formula, space group, case, method, remark, result, expt.
AlGaN2, P4/mmm, -, PET-OMAD-S (machine-learned potential), -, atomic volume 8.9 Å³ per atom, -
MgGa2SeS2Te, P1, -, rMS-RPBEl, -, conduction-band effective mass 0.25 m_0, -
Ir2CuGa, Fm-3m, -, PBEsol, -, lowest optical phonon frequency at Γ (imaginary shown as negative) 123.9 cm⁻¹, -
YCd2PO6, R-3, -, LDA, -, atomic volume 10.9 Å³ per atom, -
BiSBr, P21/m, -, HSE06+D3, -, theoretical band gap Eg 2.17 eV, "BiSBr (SbSI type, Pnma): band gap 1.88 eV"
PdNiIn2, Fm-3m, -, HSE06, -, formation enthalpy -0.44 eV per atom, -
W2Ti2GeSi7, P4mm, -, HSEsol, -, theoretical band gap Eg 0.00 eV, -
Sc6Co3RuNi2, I4mm, -, SevenNet-l3i5 (machine-learned potential), -, formation enthalpy -0.49 eV per atom, -
Mg2Zn3O5, R3m, -, PBEsol, without LO-TO splitting, highest Γ-point phonon frequency 612 cm⁻¹, -
TiAlC2, P4/mmm, -, SevenNet-0 (machine-learned potential), -, formation enthalpy -0.21 eV per atom, -
TiGaB, P-6m2, "+1% biaxial strain in the (0001) plane, other dimensions held", LDA, -, electronic DOS in a window of about ±0.2 eV centered on the Fermi energy 0.171 states/eV per atom; average band velocity magnitude at EF 3.142 10⁵ m/s; total energy per atom referenced to zero strain 3.770 meV/atom; direction-averaged in-plane stress σip (positive for tension) 4.977 GPa, -
MgCd3S3Te, Pmn21, -, r²SCAN+D4, -, atomic volume 26.6 Å³ per atom, -
GeSiCSn, Cc, at 10 GPa, PBEsol, -, lowest optical phonon frequency at Γ (imaginary shown as negative) 85.15 cm⁻¹, -
Y2ZnAlC, P4/mmm, -, HSE06, -, theoretical band gap Eg 0.00 eV, -
K2TeI4, I4/mmm, -, r2SCAN, -, "lowest optical phonon frequency at Γ (imaginary shown as negative) 25.94 cm⁻¹; direction-averaged optical dielectric constant 4.016; n_avg (long-wavelength limit, mean over directions) 2.004", -
Ba3Ag2Cd2As4, P-3m1, -, HSE06, -, theoretical band gap Eg 0.34 eV, -
CsSbTeO6, P312, -, PBEsol, -, atomic volume 18.1 Å³ per atom, -
Y4FeRuNi2, I4/mmm, -, r2SCAN, "doubtful: the cells may be in different spin or electronic states, so their differences needn't come from the stated change", maximum zone-centre vibrational frequency of the computational cell 218.2 cm⁻¹; formation energy referenced to the P4/mmm phases of Y2RuNi and Y2FeNi 56.65 meV/atom, -
MgHgSiGeP4, I-4, -, HSE06, -, ρ_calc 4.333 g/cc; mean nearest-neighbour distance 2.336 Å; unit-cell edge length a 5.692 Å; unit cell dimension c 10.63 Å; avg. distance from Si to its 4 NNs 2.254 Å; avg. distance from Ge to its 4 NNs 2.333 Å, -
CdAlAsTe, R3m, -, r2SCAN, without LO-TO splitting, highest Γ-point phonon frequency 313 cm⁻¹, -
paramontroseite VO2, -, +1.2% (010) biaxial strain, HSE12s, -, largest single-site spin moment (m_max) 0.887 μB; total energy per atom referenced to zero strain 3.041 meV/atom; direction-averaged in-plane stress σip (positive for tension) 3.919 GPa, -
SrSbAsO6, P312, -, PBEsol, doubtful, mh* (harmonic average over directions) 4.156 m_0, -
InZr6Al, P4/mmm, -, PBEsol, without LO-TO splitting, highest Γ-point phonon frequency 259 cm⁻¹, -
WNi2, Immm, +2% (001) biaxial strain, r2SCAN, -, lowest optical phonon frequency at Γ (imaginary shown as negative) 127.0 cm⁻¹, -